First-principles data

formula & space group & system & functional & remark & ⁶⁹Ga isotropic hyperfine coupling [MHz] & dipolar hyperfine coupling T(⁶⁹Ga) (A∥ = A_iso + 2T) [MHz] \\
\hline
wurtzite GaN & P63mc & Ca on Ga's site next to Cd on Ga's site, charge +1, spin 3/2, about C1 symmetry, nucleus: Ga with 4 N at 1.91 to 1.95 Å, 4.09 Å from the atom with the most spin & DD-PBE0 on HSE06 geometries & a state with opposed spins is lower; the ground state is unsure; the isotropic part lacks core polarization & -31.9 & 0.52 \\
monoclinic Ga2O3 & - & Tc on Ga's site, charge +2, spin 1, on the Ga site with 6 O at a mean 2.00 Å, about C1 symmetry, nucleus: Ga with 4 O at 1.81 to 1.91 Å, 3.41 Å from the atom with the most spin & r²SCAN on HSE06 geometries & the isotropic part lacks core polarization; in a test radical the isotropic part was over 25% off the all-electron value & 17.7 & 1.81 \\